MgSeO4 in I-4, tetragonal / PBE0+SOC / calculated min. direct gap: 7.068 eV
β-Ga2O3 in C2/m, monoclinic, biaxial ε_∥ = +2%, (001) plane / r²SCAN / strain-induced change in total energy: 9.329 meV/atom / mean in-plane stress σ_∥ (positive = tensile): 7.037 GPa
KBaSeI in P4/mmm, tetragonal / r²SCAN / formation energy: -2.00 eV/atom
CdSnPAs in I2_12_12_1, orthorhombic / N12 (remark: without LO-TO splitting) / highest phonon wavenumber at q = 0 (without LO–TO splitting): 327 cm-1